[DFT (PBE)] HfSrLi₂Ge₂ [P6̄2m], neutral Sr vacancy (V_Sr), 36-atom supercell (remark: doubtful: the result may have an error that comes from the set-up or the analysis): mean outward shift of the defect site's first shell of neighbours = -0.013 Å
[DFT (PBEsol)] ScLuLa₂O₆ [Pm], neutral O vacancy (V_O) (site 1 of 6), 30-atom supercell: mean outward shift of the defect site's first shell of neighbours = 0.049 Å, largest shift of a host atom = 0.097 Å
[DFT (PBEsol)] Y2ScAlN4 [P2/m], neutral Y vacancy (site 1 of 2), 32-atom cell: mean outward shift of the defect site's first shell of neighbours = 0.162 Å, largest shift of a host atom = 0.171 Å
[DFT (PBE)] Al₂Li₃Pd₃ [Pmm2], neutral Li-on-Al antisite (Li_Al) (site 2 of 2), 32-atom supercell: mean outward shift of the defect site's first shell of neighbours = 0.027 Å, largest shift of a host atom = 0.268 Å
[DFT (PBE)] SnNbS₂ [P6₃/mmc], neutral Nb vacancy (V_Nb), 32-atom supercell: mean outward shift of the defect site's first shell of neighbours = 0.001 Å, largest shift of a host atom = 0.122 Å
[DFT (PBEsol)] Zn₂MgS₃ [R3m], neutral S vacancy (V_S) (next to 4 Zn), 24-atom supercell: mean outward shift of the defect site's first shell of neighbours = -0.184 Å, largest shift of a host atom = 0.643 Å
[r2SCAN meta-GGA] AgMo₃ [P2/m], neutral Ag-on-Mo antisite (Ag_Mo) (14-fold site), 24-atom supercell: mean outward shift of the defect site's first shell of neighbours = 0.012 Å, largest shift of a host atom = 0.108 Å
[r2SCAN meta-GGA] TaZr₂C₂N [I4/mmm], neutral N vacancy (V_N), 30-atom supercell: mean outward shift of the defect site's first shell of neighbours = 0.090 Å, largest shift of a host atom = 0.133 Å
[DFT (PBE)] W2Ni3Si [P63/mmc], neutral W vacancy, 36-atom cell: mean outward shift of the defect site's first shell of neighbours = -0.012 Å, largest shift of a host atom = 0.041 Å
[PBE+D3(BJ)] ordered AlSe₀.₅S₀.₅ [P6̄m2], neutral Al-on-Se antisite (Al_Se), 32-atom supercell: mean outward shift of the defect site's first shell of neighbours = 0.337 Å, largest shift of a host atom = 0.409 Å
[DFT (PBEsol)] Zn5Se2Te3 [Cm], neutral Zn vacancy (site 1 of 5), 30-atom cell: mean outward shift of the defect site's first shell of neighbours = -0.081 Å, largest shift of a host atom = 0.275 Å
[r2SCAN meta-GGA] MoWTaP₃ [P3m1], neutral P vacancy (V_P) (next to 3 Mo and 3 Ta), 24-atom supercell: mean outward shift of the defect site's first shell of neighbours = 0.014 Å, largest shift of a host atom = 0.110 Å
[r2SCAN meta-GGA] ordered GaAs₀.₆Sb₀.₄ [Cm], neutral As vacancy (V_As) (site 1 of 3), 30-atom supercell: mean outward shift of the defect site's first shell of neighbours = -0.202 Å, largest shift of a host atom = 0.797 Å
[r2SCAN meta-GGA] bcc elemental iron [Im3̄m], neutral lattice vacancy (V_Fe), 32-atom supercell: mean outward shift of the defect site's first shell of neighbours = -0.141 Å, largest shift of a host atom = 0.141 Å
[r2SCAN meta-GGA] ZnMg₅S₆ [C2/m], neutral Mg vacancy (V_Mg) (site 2 of 3), 24-atom supercell: mean outward shift of the defect site's first shell of neighbours = 0.059 Å, largest shift of a host atom = 0.089 Å
[DFT (PBEsol)] ordered Ga₀.₇₅Al₀.₂₅As [Amm2], neutral As-on-Al antisite (As_Al), 32-atom supercell: mean outward shift of the defect site's first shell of neighbours = 0.124 Å, largest shift of a host atom = 0.138 Å
[PBE+D3(BJ)] MoSTe [P3̄m1], neutral Te vacancy (V_Te), -0.8% biaxial strain in the (0001) plane of the ordered structure, 24-atom supercell: mean outward shift of the defect site's first shell of neighbours = -0.057 Å, largest shift of a host atom = 0.085 Å
[DFT (PBEsol)] SnMg₂SiO₆ [R3], neutral Mg-on-Sn antisite (Mg_Sn), 40-atom supercell: mean outward shift of the defect site's first shell of neighbours = 0.011 Å, largest shift of a host atom = 0.121 Å
[DFT (PBE)] NiPtTi₂Si₂ [Pmc2₁], neutral Ti vacancy (V_Ti) (next to 4 Ni, 2 Pt, 5 Si and 4 Ti), 24-atom supercell: mean outward shift of the defect site's first shell of neighbours = -0.024 Å, largest shift of a host atom = 0.157 Å
[r2SCAN+D3(BJ)] MoNbS₂Se₂ [P3m1], neutral Nb vacancy (V_Nb), 24-atom supercell: mean outward shift of the defect site's first shell of neighbours = 0.048 Å, largest shift of a host atom = 0.168 Å
[DFT-LDA] CdBe₅O₆ [Cm], neutral Be vacancy (V_Be) (site 1 of 5), 36-atom supercell: mean outward shift of the defect site's first shell of neighbours = 0.185 Å, largest shift of a host atom = 0.204 Å
[DFT-LDA] SnCdCa [P31m], neutral Sn vacancy (V_Sn) (next to 6 Ca and 3 Cd), 27-atom supercell: mean outward shift of the defect site's first shell of neighbours = -0.095 Å, largest shift of a host atom = 0.212 Å
[r2SCAN meta-GGA] Al₃ScC₃ [P6₃/mmc], neutral Al vacancy (V_Al) (4-fold site), 42-atom supercell: mean outward shift of the defect site's first shell of neighbours = 0.107 Å, largest shift of a host atom = 0.290 Å
[DFT (PBEsol)] Al₃Cu₂ [Immm], neutral Al vacancy (V_Al) (next to 7 Al and 5 Cu), 35-atom supercell: mean outward shift of the defect site's first shell of neighbours = -0.055 Å, largest shift of a host atom = 0.261 Å